crystal; space group; theory; calculated E_g [eV]
Rb3Lu5Ta2O14; Cmcm, No. 63; r2SCANh; 5.2
Ba3Al2Sb4; Pnma, No. 62; HSE06 hybrid DFT; 1.1
SrCaAg2As2; P-3m1, No. 164; rev-vdW-DF2; 0.0
La2Ti4O11; P31c, No. 159; HSE06 hybrid DFT; 4.0
trigermanium tetranitride; I-43d, No. 220; evGW0; 3.9
MgSiXe4F14; I4; DD-r2SCANH with spin-orbit coupling; 7.1
B2CS; I-42d; HSE06 hybrid DFT; 2.2
PaNbO5; C2/m, No. 12; r2SCAN meta-GGA; 3.2